Computed values

r²SCAN+rVV10 run on orthorhombic BaFeSi (space group Cmcm, #63) (remark: elastically unstable) finished: ρ_calc = 4.35 g cm⁻³
r²SCAN+rVV10 run on monoclinic RbCrP2SeS6 (space group C2, #5) finished: m*h,b = 3.0 mₑ, hole eff. mass (2° from a) = 3.1 mₑ, valence-band hole effective mass at an angle of 2° to the reciprocal axis c* = 30 mₑ
r²SCAN+rVV10 run on Cs6At2Br3 (space group C2/m) finished: volume per atom = 57.2 Å^3/atom
r²SCAN run on hexagonal BaPt4B (space group P6/mmm, #191) finished: 5d-projected local density of states at the Fermi level per eV per barium atom = 0.081, 5d-projected local density of states at the Fermi level per eV per platinum atom = 0.44, 2p-projected local density of states at the Fermi level per eV per boron atom = 0.18